First-principles data

1. monoclinic HfO2, S–Si complex (S_O–Si_Hf), charge -1, spin 1/2, on the O site with 4 Hf at a mean 2.20 Å, about C1 symmetry, nucleus: S with 1 Si at 2.26 Å and 3 Hf at 2.46 to 2.50 Å, part of the defect, 2.26 Å from the atom with the most spin: DD-PBE0 on HSE06 geometries (remark: this charge is never the stable one; the isotropic part lacks core polarization) isotropic ³³S hyperfine constant 123 MHz, uniaxial hyperfine constant (A∥ − a)/2 of sulfur-33 4.58 MHz